Calculated properties

We ran PET-OMat-S (machine-learned potential) on a 2D form of MgSnI4Br2 (remark: doubtful: the cell and its end members may not have kept one structure) and found that its mixing energy relative to isostructural MgSnBr6 and MgSnI6 sheets is 2.791 meV per atom.